Calculated properties

compound	symmetry	functional	result
Ag<sub>2</sub>ZnO<sub>4</sub>	I4<sub>1</sub>/a, No. 88	r²SCAN	number of 4d electrons per silver atom in filled states 9.1; band center ε_4d − E<sub>VBM</sub> of occupied Ag states -4.54 eV; number of 3d electrons per zinc atom in filled states 9.9; band center ε_3d − E<sub>VBM</sub> of occupied Zn states -4.55 eV; number of 2p electrons per oxygen atom in filled states 5.0; band center ε_2p − E<sub>VBM</sub> of occupied O states -2.77 eV
Tl<sub>2</sub>YAcS<sub>4</sub>	P2/m, No. 10	r²SCAN+rVV10	average volume per atom 28.3 Å^3/atom
Ca<sub>2</sub>RhPt<sub>3</sub>Al<sub>4</sub>	P-4m2, No. 115	r²SCAN	formation energy -1.08 eV/atom
HfIr<sub>3</sub>Zn<sub>2</sub>	Cmmm, No. 65	r²SCAN	bulk resistivity times mean free path along the axis where the product is largest 21.5 ×10⁻¹⁶ Ω m²
MnNiRuZn	P4mm, No. 99	r²SCAN	saturation magnetisation μ_0M_s 0.80 T; electron spin polarisation at ε<sub>F</sub> 58 %
Ca<sub>2</sub>AgZn<sub>2</sub>	C2/c, No. 15	r²SCAN	average Bader volume per Ca atom 15.7 Å^3; average Bader volume per Ag atom 31.9 Å^3; average Bader volume per Zn atom 25.9 Å^3
Li<sub>2</sub>BaCaAs<sub>2</sub>	P-3m1, No. 164	r²SCAN shifted to the HSE06 gap	ordinary refractive index at 589 nm 3.28; refractive index along the c axis at 589 nm 3.60
Li<sub>2</sub>MgHg<sub>4</sub>Cd	R-3m, No. 166	r²SCAN	minimum magnesium–mercury bond distance d<sub>min</sub> 2.88 angstrom; minimum lithium–mercury bond distance d<sub>min</sub> 2.92 angstrom; minimum mercury–cadmium bond distance d<sub>min</sub> 2.98 angstrom